Relaxed structures from a DFT study of Ca on Ga's site next to F on N's site in GaN (P63mc)

They can include metastable forms and reference structures, such as a clean host or a free molecule. Learned potentials proposed many of the starting structures, and made any amorphous part.

A periodic cell (CaFGa77N77, charge +1), relaxed in HSE06:
156
Lattice="11.1469 -2.7582 5.178 -1.5924 -8.2745 10.356 6.3697 -5.5163 -10.356" pbc="T T T"
N 7.964 -6.436 -8.406
Ga 6.342 -7.351 -7.756
N 9.541 -7.356 -5.81
N 12.688 -7.357 -5.817
N 6.366 -7.347 -5.817
N 4.764 -4.611 -5.79
Ga 6.379 -9.183 -5.19
Ga 4.769 -6.44 -5.17
Ga 7.957 -6.439 -5.164
Ga 11.129 -6.435 -5.17
N 6.389 -9.182 -3.25
N 9.558 -9.194 -3.224
N 12.736 -9.194 -3.231
N 15.915 -9.196 -3.227
N 4.775 -6.447 -3.22
N 7.965 -6.435 -3.221
N 11.143 -6.437 -3.223
N 3.183 -3.686 -3.222
N 6.37 -3.681 -3.235
Ga 7.963 -10.096 -2.606
Ga 11.152 -10.112 -2.594
Ga 14.324 -10.113 -2.593
Ga 4.775 -10.035 -2.596
Ga 9.554 -7.351 -2.591
Ga 12.739 -7.355 -2.593
Ga 15.923 -7.351 -2.571
Ga 6.375 -7.347 -2.585
Ga 4.786 -4.606 -2.601
Ga 7.961 -4.594 -2.596
N 4.781 -9.89 -0.707
N 7.952 -10.116 -0.644
N 11.145 -10.114 -0.637
N 14.327 -10.111 -0.642
N 12.736 -7.356 -0.637
N 3.159 -7.31 -0.633
N 6.401 -7.313 -0.638
N 9.556 -7.348 -0.638
N 4.797 -4.605 -0.647
N 7.971 -4.583 -0.646
N 11.145 -4.606 -0.646
N 3.221 -1.875 -0.646
Ca 4.873 -12.009 -0.118
Ga 11.21 -11.947 0.004
Ga 14.334 -11.941 -0.01
Ga 3.181 -9.157 -0.008
Ga 9.573 -9.164 0
Ga 12.742 -9.189 0
Ga 6.358 -9.134 0.005
Ga 4.782 -6.441 -0.009
Ga 7.974 -6.411 0.001
Ga 11.151 -6.44 -0.003
Ga 14.331 -6.448 0.001
Ga 3.215 -3.731 -0.004
Ga 6.38 -3.68 -0.003
Ga 8.242 -11.831 0.088
Ga 1.623 -1.221 0.084
N 14.313 -11.939 1.93
N 9.55 -9.199 1.949
N 4.779 -6.436 1.946
N 3.189 -3.675 1.945
N 6.37 -3.677 1.949
N 9.552 -3.698 1.928
N 9.549 -14.708 1.952
N 7.966 -11.956 1.955
N 11.144 -11.951 1.952
N 3.186 -9.191 1.95
N 6.37 -9.192 1.956
N 12.731 -9.191 1.951
N 1.586 -6.431 1.965
N 7.962 -6.439 1.951
N 11.145 -6.439 1.954
N 4.784 -11.959 2.113
Ga 6.359 -12.865 2.635
Ga 9.574 -12.883 2.616
Ga 12.743 -12.872 2.594
Ga 4.774 -10.119 2.607
Ga 7.952 -10.093 2.607
Ga 11.146 -10.112 2.594
Ga 14.322 -10.107 2.596
Ga 3.191 -7.359 2.575
Ga 6.368 -7.354 2.589
Ga 9.548 -7.357 2.585
Ga 12.736 -7.358 2.59
Ga 1.594 -4.588 2.578
Ga 4.783 -4.602 2.587
Ga 7.956 -4.606 2.589
Ga 11.13 -4.604 2.57
Ga 3.202 -1.848 2.61
Ga 6.368 -1.842 2.595
N 14.137 -15.741 4.468
N 12.738 -12.87 4.544
N 1.604 -10.125 4.534
N 7.96 -10.116 4.549
N 11.141 -10.111 4.546
N 3.194 -7.359 4.532
N 6.363 -7.37 4.54
N 9.545 -7.365 4.539
N 12.73 -7.339 4.546
N 1.598 -4.584 4.528
N 4.77 -4.602 4.537
N 7.931 -4.643 4.537
N 11.137 -4.581 4.532
N 6.391 -12.882 4.571
N 9.556 -12.868 4.553
N 4.776 -10.103 4.566
Ga 1.63 -6.414 5.123
Ga 12.702 -14.725 5.17
Ga 4.774 -11.956 5.158
Ga 7.968 -11.951 5.195
Ga 11.154 -11.95 5.185
Ga 3.188 -9.195 5.174
Ga 6.364 -9.199 5.186
Ga 9.551 -9.202 5.185
Ga 12.723 -9.182 5.185
Ga 7.946 -6.457 5.179
Ga 11.121 -6.46 5.176
Ga 4.785 -6.437 5.169
Ga 3.191 -3.676 5.177
Ga 6.361 -3.679 5.17
Ga 9.487 -3.694 5.179
N 12.733 -14.714 7.129
N 7.966 -11.947 7.141
N 11.149 -11.948 7.143
N 3.182 -9.193 7.134
N 6.373 -9.196 7.137
N 9.558 -9.192 7.141
N 1.625 -6.424 7.109
N 4.784 -6.434 7.124
N 7.965 -6.439 7.13
N 11.145 -6.427 7.126
Ga 0.027 -7.37 7.385
Ga 9.554 -12.875 7.758
Ga 12.75 -12.879 7.752
Ga 1.611 -10.133 7.752
Ga 4.782 -10.123 7.756
Ga 7.963 -10.111 7.769
Ga 11.146 -10.112 7.776
Ga 3.212 -7.362 7.751
Ga 6.376 -7.357 7.757
Ga 9.553 -7.352 7.766
F 0.342 -7.549 9.614
N 4.779 -10.117 9.709
N 7.965 -10.109 9.726
N 3.24 -7.367 9.71
N 6.39 -7.359 9.705
N 9.561 -7.348 9.723
N 11.146 -10.111 9.765
Ga 7.965 -11.954 10.341
Ga 11.153 -11.994 10.302
Ga 6.364 -9.192 10.344
Ga 9.529 -9.172 10.347
Ga 3.209 -9.208 10.366
N 11.152 -11.985 12.289
N 6.348 -9.183 12.283
N 9.547 -9.187 12.369
Ga 7.894 -10.147 12.935

A periodic cell (CaFGa77N77, charge -1), relaxed in HSE06:
156
Lattice="11.1469 -2.7582 5.178 -1.5924 -8.2745 10.356 6.3697 -5.5163 -10.356" pbc="T T T"
N 7.965 -6.434 -8.393
Ga 6.37 -7.359 -7.77
N 6.372 -7.359 -5.822
N 9.564 -7.362 -5.82
N 12.739 -7.338 -5.771
N 4.756 -4.602 -5.84
Ga 6.371 -9.191 -5.162
Ga 9.549 -9.195 -5.155
Ga 7.968 -6.461 -5.224
Ga 4.779 -6.439 -5.192
Ga 11.147 -6.432 -5.174
N 4.779 -6.455 -3.253
N 3.147 -3.663 -3.256
N 6.293 -3.66 -3.306
N 6.378 -9.167 -3.208
N 9.551 -9.184 -3.207
N 12.737 -9.198 -3.223
N 15.928 -9.195 -3.212
N 7.972 -6.43 -3.249
N 11.144 -6.436 -3.224
Ga 7.969 -4.548 -3.019
Ga 4.787 -10.097 -2.577
Ga 7.961 -10.102 -2.573
Ga 11.149 -10.116 -2.583
Ga 14.328 -10.119 -2.593
Ga 12.736 -7.363 -2.595
Ga 15.917 -7.356 -2.603
Ga 6.376 -7.322 -2.558
Ga 9.561 -7.347 -2.562
Ga 4.714 -4.617 -2.624
F 8.037 -3.615 -1.39
N 4.558 -4.711 -0.736
N 11.173 -4.61 -0.654
N 6.367 -12.866 -0.625
N 4.795 -10.093 -0.624
N 7.956 -10.09 -0.624
N 11.159 -10.122 -0.632
N 14.339 -10.11 -0.64
N 3.161 -7.393 -0.634
N 9.588 -7.388 -0.627
N 12.743 -7.364 -0.644
N 6.415 -7.28 -0.612
N 3.176 -1.836 -0.635
Ga 11.157 -11.96 -0.009
Ga 4.782 -11.936 0.002
Ga 7.946 -11.923 0.008
Ga 14.346 -11.943 0.007
Ga 9.567 -9.2 0.004
Ga 12.745 -9.199 0
Ga 6.387 -9.13 0
Ga 4.748 -6.451 -0.008
Ga 11.156 -6.45 0.001
Ga 14.316 -6.431 -0.017
Ca 6.419 -3.773 -0.013
Ga 3.143 -3.695 -0.013
Ga 1.597 -0.917 0.006
Ga 8.103 -6.272 0.065
Ga 9.561 -3.804 0.062
N 11.159 -11.954 1.946
N 6.368 -9.182 1.949
N 9.556 -14.713 1.953
N 14.338 -11.952 1.959
N 4.777 -11.947 1.958
N 7.961 -11.944 1.963
N 3.182 -9.192 1.952
N 9.57 -9.199 1.955
N 12.744 -9.194 1.955
N 7.97 -6.468 2.049
N 1.591 -6.434 1.956
N 4.773 -6.436 1.96
N 11.14 -6.434 1.958
N 3.181 -3.684 1.954
N 9.561 -3.674 2.019
N 6.375 -3.69 2.21
Ga 6.369 -12.868 2.584
Ga 9.568 -12.877 2.563
Ga 12.747 -12.878 2.585
Ga 4.781 -10.097 2.572
Ga 7.965 -10.092 2.57
Ga 11.154 -10.12 2.59
Ga 14.335 -10.115 2.595
Ga 3.185 -7.35 2.59
Ga 6.366 -7.35 2.607
Ga 9.56 -7.369 2.62
Ga 12.728 -7.354 2.595
Ga 1.592 -4.596 2.597
Ga 4.771 -4.603 2.641
Ga 11.154 -4.602 2.614
Ga 3.197 -1.847 2.578
Ga 6.374 -1.842 2.626
Ga 7.969 -4.62 2.667
N 9.581 -12.881 4.507
N 12.743 -12.881 4.541
N 1.592 -10.108 4.535
N 4.775 -10.089 4.52
N 7.968 -10.087 4.512
N 11.143 -10.12 4.545
N 12.682 -7.358 4.545
N 3.179 -7.349 4.543
N 14.336 -15.62 4.561
N 6.368 -12.862 4.554
N 6.356 -7.356 4.567
N 9.55 -7.366 4.573
N 1.59 -4.591 4.553
N 4.752 -4.613 4.597
N 7.982 -4.61 4.618
N 11.151 -4.597 4.564
Ga 4.726 -11.923 5.111
Ga 8.015 -11.924 5.082
Ga 12.738 -14.708 5.189
Ga 11.159 -11.956 5.172
Ga 14.328 -11.965 5.179
Ga 3.177 -9.183 5.173
Ga 6.376 -9.195 5.183
Ga 9.558 -9.198 5.196
Ga 12.737 -9.195 5.176
Ga 7.957 -6.451 5.203
Ga 1.594 -6.43 5.188
Ga 4.769 -6.447 5.208
Ga 11.125 -6.437 5.198
Ga 6.367 -3.681 5.165
Ga 9.563 -3.672 5.195
N 8.039 -11.936 7.006
N 12.736 -14.707 7.138
N 11.158 -11.951 7.125
N 3.165 -9.179 7.113
N 6.391 -9.212 7.127
N 9.555 -9.202 7.15
N 1.589 -6.423 7.14
N 11.142 -6.439 7.148
N 4.777 -6.448 7.157
N 7.964 -6.449 7.154
Ga 9.566 -12.873 7.747
Ga 12.742 -12.869 7.766
Ga 1.59 -10.111 7.766
Ga 4.768 -10.083 7.771
Ga 7.968 -10.143 7.805
Ga 11.15 -10.114 7.775
Ga 3.176 -7.353 7.785
Ga 6.374 -7.374 7.785
Ga 9.554 -7.365 7.787
Ga 0.001 -7.35 7.778
N 11.157 -10.11 9.729
N 4.756 -9.9 9.663
N 9.566 -7.356 9.739
N 3.154 -7.305 9.732
N 6.401 -7.334 9.731
N 8.003 -10.145 9.774
Ga 3.179 -9.156 10.348
Ga 6.379 -9.186 10.348
Ga 11.152 -11.946 10.359
Ga 9.559 -9.2 10.38
N 11.141 -11.946 12.314
N 6.372 -9.197 12.318
N 9.564 -9.18 12.333
Ga 7.964 -10.103 12.957

A periodic cell (CaFGa77N77, charge +1), relaxed in DD-r2SCAN (18.4% exact exchange):
156
Lattice="11.0986 -2.7462 5.1569 -1.5855 -8.2385 10.3138 6.342 -5.4924 -10.3138" pbc="T T T"
N 7.929 -6.406 -8.374
Ga 6.314 -7.317 -7.724
N 6.338 -7.315 -5.793
N 9.498 -7.324 -5.787
N 12.632 -7.324 -5.793
N 4.742 -4.59 -5.767
Ga 9.519 -9.151 -5.157
Ga 6.351 -9.142 -5.168
Ga 4.747 -6.411 -5.148
Ga 7.922 -6.411 -5.142
Ga 11.079 -6.407 -5.148
N 9.515 -9.154 -3.211
N 12.68 -9.153 -3.217
N 15.845 -9.156 -3.214
N 6.36 -9.142 -3.236
N 4.753 -6.419 -3.207
N 7.929 -6.406 -3.207
N 11.093 -6.408 -3.209
N 3.168 -3.67 -3.209
N 6.341 -3.665 -3.222
Ga 7.927 -10.052 -2.595
Ga 11.103 -10.067 -2.583
Ga 14.261 -10.068 -2.581
Ga 4.753 -9.991 -2.584
Ga 6.346 -7.315 -2.573
Ga 9.512 -7.319 -2.579
Ga 12.682 -7.323 -2.581
Ga 15.852 -7.319 -2.561
Ga 4.764 -4.586 -2.589
Ga 7.926 -4.574 -2.585
N 4.758 -9.845 -0.704
N 7.914 -10.075 -0.641
N 11.095 -10.07 -0.634
N 14.263 -10.067 -0.639
N 3.144 -7.278 -0.63
N 6.372 -7.281 -0.635
N 9.513 -7.317 -0.635
N 12.679 -7.324 -0.634
N 4.776 -4.585 -0.644
N 7.936 -4.563 -0.643
N 11.096 -4.586 -0.642
N 3.208 -1.867 -0.643
Ca 4.863 -11.964 -0.125
Ga 11.161 -11.895 0.005
Ga 14.271 -11.889 -0.009
Ga 3.164 -9.118 -0.006
Ga 6.329 -9.094 0.007
Ga 9.529 -9.125 0.001
Ga 12.685 -9.149 0
Ga 4.76 -6.414 -0.008
Ga 7.938 -6.383 0.003
Ga 11.101 -6.412 -0.001
Ga 14.268 -6.42 0.001
Ga 3.201 -3.715 -0.003
Ga 6.352 -3.664 -0.002
Ga 8.203 -11.783 0.086
Ga 1.618 -1.211 0.081
N 9.507 -14.644 1.944
N 7.929 -11.905 1.945
N 11.094 -11.898 1.944
N 14.249 -11.888 1.922
N 3.17 -9.15 1.944
N 6.341 -9.151 1.948
N 9.506 -9.16 1.941
N 12.674 -9.151 1.944
N 4.757 -6.407 1.939
N 7.927 -6.411 1.944
N 11.095 -6.411 1.946
N 3.174 -3.658 1.938
N 6.342 -3.66 1.942
N 9.51 -3.681 1.921
N 1.578 -6.402 1.958
N 4.761 -11.906 2.104
Ga 6.33 -12.808 2.625
Ga 9.531 -12.827 2.606
Ga 12.686 -12.815 2.585
Ga 4.751 -10.074 2.596
Ga 11.097 -10.068 2.584
Ga 14.259 -10.063 2.587
Ga 7.916 -10.05 2.597
Ga 3.175 -7.326 2.566
Ga 6.34 -7.322 2.58
Ga 9.505 -7.325 2.576
Ga 12.68 -7.326 2.58
Ga 1.586 -4.568 2.569
Ga 4.761 -4.581 2.577
Ga 7.92 -4.585 2.58
Ga 11.08 -4.584 2.56
Ga 3.187 -1.838 2.6
Ga 6.339 -1.833 2.585
N 14.073 -15.671 4.45
N 9.513 -12.811 4.535
N 12.68 -12.812 4.526
N 1.596 -10.08 4.517
N 4.754 -10.059 4.547
N 7.924 -10.072 4.531
N 11.091 -10.066 4.528
N 3.179 -7.326 4.515
N 6.335 -7.337 4.523
N 9.504 -7.332 4.521
N 12.674 -7.306 4.528
N 1.59 -4.563 4.51
N 4.749 -4.581 4.519
N 7.896 -4.622 4.519
N 11.089 -4.558 4.514
N 6.362 -12.825 4.552
Ga 4.752 -11.903 5.137
Ga 1.622 -6.386 5.105
Ga 4.763 -6.409 5.149
Ga 6.333 -3.662 5.15
Ga 12.646 -14.659 5.151
Ga 7.932 -11.898 5.175
Ga 11.104 -11.897 5.166
Ga 3.173 -9.155 5.154
Ga 6.335 -9.159 5.166
Ga 9.509 -9.161 5.165
Ga 12.667 -9.142 5.165
Ga 7.911 -6.429 5.159
Ga 11.072 -6.43 5.156
Ga 9.446 -3.677 5.159
N 12.676 -14.649 7.101
N 7.931 -11.894 7.112
N 11.099 -11.895 7.115
N 3.168 -9.153 7.105
N 6.345 -9.156 7.109
N 9.515 -9.152 7.113
N 1.618 -6.396 7.082
N 4.763 -6.406 7.095
N 7.93 -6.41 7.102
N 11.096 -6.397 7.097
Ga 0.03 -7.34 7.364
Ga 9.512 -12.819 7.728
Ga 12.693 -12.822 7.722
Ga 1.604 -10.09 7.721
Ga 4.761 -10.08 7.725
Ga 7.928 -10.067 7.74
Ga 11.096 -10.067 7.747
Ga 3.199 -7.33 7.721
Ga 6.348 -7.325 7.727
Ga 9.511 -7.32 7.736
F 0.355 -7.525 9.565
N 4.759 -10.073 9.67
N 7.931 -10.064 9.689
N 11.097 -10.067 9.726
N 3.226 -7.336 9.671
N 6.361 -7.326 9.666
N 9.519 -7.316 9.685
Ga 7.93 -11.902 10.3
Ga 11.104 -11.942 10.263
Ga 3.195 -9.168 10.324
Ga 6.336 -9.152 10.302
Ga 9.488 -9.133 10.309
N 11.104 -11.933 12.241
N 6.319 -9.142 12.233
N 9.507 -9.148 12.324
Ga 7.859 -10.102 12.884

A periodic cell (CaFGa77N77, charge -1), relaxed in DD-r2SCAN (18.4% exact exchange):
156
Lattice="11.0986 -2.7462 5.1569 -1.5855 -8.2385 10.3138 6.342 -5.4924 -10.3138" pbc="T T T"
N 7.929 -6.407 -8.364
Ga 6.341 -7.327 -7.742
N 6.343 -7.327 -5.802
N 9.521 -7.331 -5.801
N 12.682 -7.307 -5.753
N 4.734 -4.583 -5.82
Ga 4.757 -6.411 -5.175
Ga 7.932 -6.433 -5.206
Ga 11.098 -6.405 -5.158
Ga 6.343 -9.151 -5.145
Ga 9.506 -9.156 -5.138
N 6.264 -3.645 -3.296
N 12.68 -9.159 -3.215
N 15.858 -9.155 -3.204
N 6.35 -9.127 -3.199
N 9.508 -9.145 -3.198
N 4.757 -6.428 -3.244
N 7.937 -6.401 -3.239
N 11.095 -6.409 -3.216
N 3.132 -3.647 -3.248
Ga 7.935 -4.527 -3.008
Ga 4.766 -10.054 -2.57
Ga 7.925 -10.058 -2.567
Ga 11.099 -10.073 -2.577
Ga 14.264 -10.076 -2.587
Ga 6.347 -7.29 -2.552
Ga 9.518 -7.316 -2.556
Ga 12.68 -7.332 -2.589
Ga 15.846 -7.325 -2.597
Ga 4.692 -4.598 -2.619
F 8.008 -3.586 -1.397
N 4.531 -4.694 -0.74
N 11.121 -4.591 -0.657
N 6.338 -12.81 -0.627
N 11.109 -10.079 -0.634
N 14.275 -10.067 -0.642
N 4.774 -10.048 -0.626
N 7.92 -10.047 -0.626
N 3.146 -7.363 -0.636
N 9.546 -7.357 -0.629
N 12.686 -7.333 -0.647
N 6.388 -7.246 -0.614
N 3.16 -1.828 -0.637
Ga 4.76 -11.884 -0.003
Ga 7.91 -11.872 0.004
Ga 11.107 -11.909 -0.013
Ga 14.282 -11.892 0.003
Ga 9.524 -9.161 0
Ga 12.688 -9.16 -0.004
Ga 6.359 -9.09 -0.004
Ga 4.725 -6.425 -0.011
Ga 11.108 -6.423 -0.004
Ga 14.253 -6.403 -0.022
Ca 6.395 -3.765 -0.024
Ga 3.127 -3.678 -0.017
Ga 1.587 -0.913 0.001
Ga 8.069 -6.242 0.059
Ga 9.511 -3.793 0.052
N 9.513 -14.65 1.941
N 4.755 -11.895 1.945
N 11.109 -11.903 1.933
N 14.275 -11.901 1.946
N 3.167 -9.153 1.94
N 9.528 -9.16 1.942
N 12.687 -9.154 1.943
N 6.34 -9.142 1.937
N 1.582 -6.406 1.943
N 4.75 -6.408 1.947
N 11.09 -6.407 1.945
N 3.165 -3.668 1.942
N 7.925 -11.893 1.951
N 7.935 -6.44 2.034
N 9.516 -3.659 2.002
N 6.345 -3.675 2.197
Ga 9.526 -12.822 2.547
Ga 6.34 -12.813 2.57
Ga 12.69 -12.823 2.57
Ga 4.759 -10.054 2.558
Ga 11.104 -10.077 2.575
Ga 14.272 -10.072 2.58
Ga 7.93 -10.048 2.555
Ga 3.169 -7.319 2.575
Ga 6.337 -7.318 2.592
Ga 9.517 -7.338 2.604
Ga 12.671 -7.322 2.581
Ga 1.584 -4.577 2.582
Ga 4.748 -4.583 2.625
Ga 11.103 -4.582 2.597
Ga 3.181 -1.839 2.563
Ga 6.344 -1.835 2.61
Ga 7.933 -4.601 2.653
N 14.273 -15.553 4.537
N 6.339 -12.807 4.53
N 9.539 -12.826 4.483
N 12.686 -12.826 4.517
N 1.583 -10.065 4.511
N 11.093 -10.076 4.521
N 4.752 -10.046 4.498
N 7.932 -10.044 4.489
N 3.164 -7.318 4.52
N 6.327 -7.325 4.543
N 9.506 -7.334 4.549
N 12.624 -7.326 4.522
N 1.582 -4.572 4.53
N 11.1 -4.577 4.54
N 4.73 -4.594 4.573
N 7.946 -4.591 4.595
Ga 4.704 -11.873 5.087
Ga 7.98 -11.873 5.056
Ga 11.109 -11.904 5.146
Ga 3.161 -9.144 5.147
Ga 6.337 -3.666 5.139
Ga 12.682 -14.646 5.163
Ga 14.264 -11.914 5.154
Ga 6.347 -9.156 5.157
Ga 9.515 -9.159 5.171
Ga 12.68 -9.155 5.15
Ga 1.586 -6.402 5.162
Ga 4.747 -6.419 5.182
Ga 7.921 -6.424 5.178
Ga 11.075 -6.409 5.172
Ga 9.52 -3.656 5.17
N 8.006 -11.884 6.971
N 12.68 -14.644 7.103
N 11.109 -11.899 7.091
N 6.362 -9.173 7.093
N 9.512 -9.162 7.116
N 3.15 -9.14 7.079
N 1.581 -6.395 7.106
N 4.755 -6.421 7.123
N 7.928 -6.422 7.12
N 11.092 -6.411 7.114
Ga 9.524 -12.818 7.711
Ga 12.686 -12.814 7.73
Ga 1.581 -10.068 7.729
Ga 11.101 -10.07 7.739
Ga 4.746 -10.041 7.735
Ga 0 -7.319 7.742
Ga 3.161 -7.321 7.749
Ga 6.345 -7.343 7.749
Ga 7.933 -10.1 7.77
Ga 9.511 -7.333 7.752
N 4.734 -9.857 9.619
N 7.969 -10.101 9.731
N 11.108 -10.066 9.684
N 3.139 -7.274 9.688
N 6.372 -7.303 9.686
N 9.524 -7.324 9.695
Ga 11.1 -11.894 10.312
Ga 9.517 -9.16 10.334
Ga 3.163 -9.118 10.303
Ga 6.351 -9.147 10.302
N 11.09 -11.894 12.258
N 6.343 -9.157 12.263
N 9.521 -9.14 12.279
Ga 7.928 -10.061 12.898

A periodic cell (CaFGa77N77, charge +1), relaxed in r2SCAN:
156
Lattice="11.1433 -2.7573 5.1844 -1.5919 -8.2718 10.3687 6.3676 -5.5145 -10.3687" pbc="T T T"
N 7.96 -6.433 -8.417
Ga 6.339 -7.348 -7.764
N 9.536 -7.353 -5.818
N 12.684 -7.354 -5.824
N 6.363 -7.344 -5.825
N 4.762 -4.609 -5.799
Ga 6.376 -9.179 -5.195
Ga 9.557 -9.189 -5.184
Ga 4.766 -6.437 -5.174
Ga 7.954 -6.436 -5.169
Ga 11.124 -6.433 -5.175
N 6.386 -9.178 -3.253
N 9.553 -9.191 -3.229
N 12.731 -9.19 -3.235
N 15.908 -9.192 -3.231
N 4.772 -6.444 -3.224
N 7.961 -6.432 -3.226
N 11.138 -6.434 -3.228
N 3.181 -3.685 -3.227
N 6.367 -3.68 -3.24
Ga 7.959 -10.092 -2.608
Ga 11.148 -10.108 -2.596
Ga 14.319 -10.109 -2.594
Ga 4.772 -10.031 -2.596
Ga 12.734 -7.352 -2.594
Ga 6.372 -7.344 -2.586
Ga 9.55 -7.348 -2.592
Ga 15.916 -7.347 -2.574
Ga 4.783 -4.604 -2.602
Ga 7.958 -4.592 -2.597
N 4.777 -9.889 -0.706
N 7.946 -10.113 -0.646
N 11.14 -10.11 -0.639
N 14.321 -10.107 -0.643
N 12.731 -7.353 -0.639
N 3.157 -7.308 -0.634
N 6.397 -7.311 -0.639
N 9.552 -7.346 -0.639
N 4.795 -4.604 -0.648
N 7.968 -4.581 -0.647
N 11.141 -4.604 -0.647
N 3.221 -1.875 -0.647
Ca 4.886 -12.014 -0.123
Ga 11.206 -11.943 0.006
Ga 14.329 -11.937 -0.007
Ga 3.178 -9.156 -0.005
Ga 9.568 -9.161 0.002
Ga 12.737 -9.186 0.002
Ga 6.354 -9.132 0.008
Ga 4.779 -6.44 -0.007
Ga 7.97 -6.409 0.004
Ga 11.146 -6.438 -0.001
Ga 14.326 -6.445 0.002
Ga 3.214 -3.731 -0.001
Ga 6.377 -3.678 -0.001
Ga 8.238 -11.828 0.088
Ga 1.623 -1.219 0.084
N 14.307 -11.936 1.932
N 4.776 -6.433 1.948
N 3.187 -3.674 1.948
N 9.548 -3.695 1.93
N 9.545 -14.703 1.955
N 7.961 -11.952 1.956
N 11.14 -11.946 1.954
N 3.183 -9.188 1.953
N 6.366 -9.188 1.958
N 9.545 -9.196 1.951
N 12.726 -9.188 1.953
N 1.585 -6.429 1.967
N 7.959 -6.436 1.953
N 11.14 -6.436 1.955
N 6.368 -3.675 1.951
N 4.779 -11.953 2.11
Ga 6.354 -12.859 2.637
Ga 9.57 -12.878 2.621
Ga 12.738 -12.867 2.599
Ga 4.77 -10.115 2.61
Ga 7.948 -10.089 2.612
Ga 11.142 -10.108 2.599
Ga 14.317 -10.104 2.602
Ga 3.188 -7.356 2.581
Ga 6.365 -7.351 2.594
Ga 9.544 -7.354 2.59
Ga 12.731 -7.355 2.595
Ga 1.592 -4.587 2.583
Ga 4.78 -4.6 2.592
Ga 7.952 -4.604 2.595
Ga 11.125 -4.602 2.574
Ga 3.2 -1.846 2.615
Ga 6.365 -1.841 2.601
N 14.133 -15.732 4.475
N 12.732 -12.864 4.549
N 1.603 -10.121 4.54
N 3.192 -7.356 4.538
N 6.361 -7.367 4.546
N 9.542 -7.361 4.544
N 1.597 -4.582 4.533
N 4.768 -4.6 4.543
N 7.928 -4.64 4.543
N 11.132 -4.577 4.537
N 6.387 -12.877 4.574
N 9.551 -12.863 4.558
N 4.773 -10.1 4.57
N 7.956 -10.112 4.553
N 11.136 -10.107 4.55
N 12.725 -7.336 4.551
Ga 1.627 -6.413 5.132
Ga 12.698 -14.718 5.179
Ga 4.771 -11.951 5.166
Ga 7.963 -11.946 5.202
Ga 11.149 -11.945 5.193
Ga 3.186 -9.192 5.183
Ga 6.36 -9.196 5.194
Ga 9.547 -9.198 5.193
Ga 12.718 -9.179 5.193
Ga 7.942 -6.454 5.188
Ga 11.116 -6.457 5.185
Ga 4.782 -6.435 5.177
Ga 6.359 -3.677 5.178
Ga 9.484 -3.69 5.188
N 12.728 -14.708 7.137
N 7.962 -11.942 7.149
N 3.181 -9.19 7.142
N 6.37 -9.193 7.146
N 9.553 -9.189 7.149
N 1.625 -6.421 7.118
N 4.782 -6.432 7.132
N 7.961 -6.436 7.139
N 11.14 -6.424 7.135
N 11.144 -11.943 7.151
Ga 0.029 -7.369 7.409
Ga 9.55 -12.87 7.77
Ga 12.744 -12.874 7.764
Ga 1.61 -10.13 7.764
Ga 4.78 -10.12 7.768
Ga 7.96 -10.107 7.781
Ga 11.141 -10.108 7.787
Ga 3.211 -7.36 7.763
Ga 6.374 -7.354 7.769
Ga 9.549 -7.35 7.778
F 0.356 -7.555 9.608
N 4.778 -10.114 9.721
N 7.962 -10.105 9.739
N 3.24 -7.365 9.721
N 6.387 -7.356 9.717
N 9.558 -7.346 9.736
N 11.142 -10.107 9.773
Ga 11.148 -11.989 10.318
Ga 7.962 -11.95 10.356
Ga 3.208 -9.205 10.381
Ga 6.361 -9.189 10.359
Ga 9.527 -9.17 10.364
N 11.148 -11.982 12.304
N 6.345 -9.179 12.298
N 9.544 -9.184 12.388
Ga 7.891 -10.143 12.955
